First-principles data

Within r2SCAN meta-GGA, PdGeF8 [Imm2] (species: F2) is found to have an average F2 desorption energy for complete release of 4.65 eV per molecule and a theoretical gravimetric F2 release capacity of 45.9 %.